Task: estimate the PET-MAD-S 1.6 (machine-learned potential) result for CaZn2P2 (P-3m1) (on the lattice of CaZn2As2).
Answer: lowest optical phonon at the zone centre (negative if imaginary) 86.73 cm⁻¹

Task: estimate the SevenNet-0+D3(BJ) (machine-learned potential) result for ScSb₃Se₃Te₃ (R3m).
Answer: lowest optical phonon at the zone centre (negative if imaginary) 14.72 cm⁻¹

Q: What does PET-OMat-S (machine-learned potential) give for an atomically thin sheet of WPI?
A: The lowest optical phonon at the zone centre (negative if imaginary) is 116.0 cm⁻¹.

Task: estimate the PET-OMAD-S (machine-learned potential) result for tetragonal BaTiO3 (P4mm).
Answer: lowest optical phonon at the zone centre (negative if imaginary) -118.5 cm⁻¹

Q: What does SevenNet-l3i5 (machine-learned potential) give for Co₄NiGe₁₀ (I4/mmm)?
A: The lowest optical phonon at the zone centre (negative if imaginary) is 39.61 cm⁻¹.

Task: estimate the PBEsol result for SnAu₃ (I4/mmm).
Answer: lowest optical phonon at the zone centre (negative if imaginary) 64.22 cm⁻¹

Q: What does rVV10 give for SnCdSeTe (R3m)?
A: The lowest optical phonon at the zone centre (negative if imaginary) is 45.95 cm⁻¹.

Task: estimate the PBE+D3(BJ) result for ordered AlSe₀.₅S₀.₅ (R3m).
Answer: lowest optical phonon at the zone centre (negative if imaginary) 73.68 cm⁻¹, mean electronic relative permittivity 6.413, long-wavelength refractive index (mean over directions) 2.532 and birefringence (extraordinary less ordinary index) -0.319

Q: What does r2SCAN give for Mg2Pb (Fm-3m)?
A: The lowest optical phonon at the zone centre (negative if imaginary) is 174.6 cm⁻¹.

Q: What does SevenNet-l3i5 (machine-learned potential) give for CdZrF₆ (R-3m)?
A: The lowest optical phonon at the zone centre (negative if imaginary) is -143.0 cm⁻¹.

Q: What does r2SCAN+rVV10 give for hexagonal MoTe₂ (pressurized to 0.5 GPa)?
A: The lowest optical phonon at the zone centre (negative if imaginary) is 25.56 cm⁻¹.

Q: What does SevenNet-l3i5 (machine-learned potential) give for NaInSnO₄ (Pmc2₁)?
A: The lowest optical phonon at the zone centre (negative if imaginary) is 64.80 cm⁻¹.